With HSE06 on r2SCAN geometries, we obtain for an O atom (neighbours Ga at 1.88 Å (which has 5 O), In at 2.13 Å (4 O), In at 2.15 Å (7 O); 3.18 Å from the defect) at interstitial H (charge -1; as H on metal; nearest metals In at 1.8 Å, In at 2.0 Å, Ga at 3.3 Å, Ga at 3.4 Å and Ga at 3.5 Å) in amorphous In-Ga oxide (In:Ga = 3:1) (remark: such values missed their lab check; a learned potential made the glass; usually not the lowest form at this charge; includes a lasting rearrangement of the glass) a ¹⁷O C_Q of 5.31 MHz and an asymmetry parameter of the nuclear quadrupole interaction of 0.27.
Calculations on MoCl5 adsorbed on a full inhibitor layer of butanoic acid (bound by nPrCOOH + NH2* → C4H7O2* + NH3; 4.3 per nm²), less one molecule per cell, on amorphous Si3N4 with 4.3 NH2 and 4.3 NH per nm² (1.16 nm² cell, gas at 10 Pa) with transition-state theory on r2SCAN+rVV10 (remark: not checked against measurements; one patch of a glass that a learned potential made; the slab has a lower form; with estimated vibrations) yield a log₁₀ of the equilibrium fractional surface coverage of the undissociated molecule at 400 °C, reactions excluded of -7.8.
Calculations on an H2O impurity (one molecule, intact or as two OH) in underdense amorphous InGaZnO4 (5.24 g/cm³) (at a site beside a void where it rests at charge 0 as two hydroxyls, with O bonded to In at 2.06 Å, In at 2.09 Å, and O bonded to Zn at 2.02 Å, In at 2.33 Å, In at 2.38 Å, Fermi level at the conduction band minimum, against water vapour) with DD-PBE0 (remark: a learned potential made the glass; not checked against measurements, and a related check on crystals missed; without dispersion; one site in one model) yield an E_form, charge state 0 of -0.74 eV.
With DFT-r2SCAN, we obtain for Mn-doped Σ11 (113)[1-10] symmetric tilt grain boundary in fcc Cu (Γ = 1/0.85 atoms/nm²) (remark: only its sign was checked against measurements) a Δ(2γ_int) per solute atom in the Rice-Wang model, solute at its most stable site on either fracture surface (negative = embrittling) of -0.03 eV and a change in ideal work of separation per area, solute in its most stable free-surface site on either side of -0.01 J m-2.
With r2SCAN on r2SCAN+rVV10 geometries, we obtain for a C atom (in C8H10O2Ru; bonded to 2 H, C and Ru; one of 2 alike) of reacted tricarbonyl(2,3-dimethylbutadiene)ruthenium (split into C8H10O2Ru (on Mo) and CO (on Mo)) on adsorbate-free Mo (110) facet (adsorbate coverage of 0.89 per nm²) (remark: other products may be lower) a C Bader charge (ground state) of -0.24 e, a Q_Bader of C (final state, incl. core-hole charge) of -1.22 e and a Bader electron gain ΔN of the adsorbate in response to core ionization (overestimates the transferred charge) of 0.77.
Calculations on the etch step (*Si)2(*SiH)SiH + H2O(g) + H2O(g) → (*Si)2SiH(OH) + *SiH2 + H2O(g) (H2O breaking the Si-Si dimer bond, with a second H2O as the proton's relay) on Si(100)-(2×1) slab fully H-capped at the dimers, one H per dimer atom (lateral cell area of 1.18 nm²) with transition-state theory on r2SCAN+rVV10 (remark: this method missed its lab check on barriers) yield a log10 k (k in s⁻¹) at 25 °C, starting from the adsorbed state of -8.4, a log10 k (k in s⁻¹) at 250 °C, starting from the adsorbed state of -0.6 and a log10 k (k in s⁻¹) at 600 °C, starting from the adsorbed state of 3.4.
Calculations on the reaction Hf-O + H2O → Hf-OH + H-O of one molecule with one Hf-O bond in HfO2 in non-crystalline form (one typical reaction site, bond length 2.2 Å, first shell of the attacked Hf: 6 O, of the leaving O: 4 Hf at 99°, 102° and 105° to the bond) with r2SCAN on r2SCAN+rVV10 geometries (remark: the same calculation in r2SCAN+rVV10 missed its lab check on reaction energies; a learned potential made the glass; other bonds change too; the search is unsure in glasses with a metal; the attacked bond doesn't fully break) yield an energy of reaction from the separated gas molecule and glass, negative when energetically favored of 1.30 eV.
Calculations on dicarbonyl(cyclopentadienyl)(ethyl)ruthenium adsorbed on bare (110) face of tungsten (1.13 nm² slab cell, gas phase at 10 Pa) with transition-state theory on optB88-vdW//r2SCAN+rVV10 (remark: not checked against measurements) yield a log₁₀ of the equilibrium fractional surface coverage of the undissociated molecule at 250 °C, reactions excluded of 0.0.
Calculations on the reaction WHF4(g) + e⁻ → WF4⁺(g) + H(g) + 2e⁻ with PBE0-D3(BJ)//ωB97X-D3(BJ) (remark: not checked against measurements) yield a thermochemical threshold at 0 K of 11.17 eV.
With PBE0-D3(BJ)//ωB97X-D3(BJ), we obtain for the gas-phase dissociative electron attachment e⁻ + Ti(allyl)Cl3 → TiCl3⁻ + allyl (remark: not checked against measurements) a thermochemical threshold at 0 K of -0.32 eV.
Calculations on the P_O defect in alpha-Al2O3 (charge -1, atom: Al with 5 O at 1.81 to 2.16 Å and 1 P at 2.09 Å, 2.1 Å from the defect) with HSE06 ΔSCF on r2SCAN geometries (remark: such values missed their lab check, which had only other elements) yield a binding-energy shift of the Al 2p photoemission peak from its position in the defect-free material of -1.54 eV.
With transition-state theory with Eckart tunneling on ωB97M-V//ωB97X-D3(BJ), we obtain for the gas-phase reaction HfCpCl3 + B(OH)(OSiH3)2 → Hf(OB(OSiH3)2)CpCl2 + HCl (second reactant: a molecular model of boron's hydroxyl; surface modeled: silica) (remark: not checked against measurements) a log10 of the reaction efficiency k/k_coll at 100 °C in the high-pressure limit of -9.8, a log10 of the reaction efficiency k/k_coll at 200 °C in the high-pressure limit of -9.2, a log10 of the reaction efficiency k/k_coll at 300 °C in the high-pressure limit of -8.8 and a log10 of the reaction efficiency k/k_coll at 400 °C in the high-pressure limit of -8.6.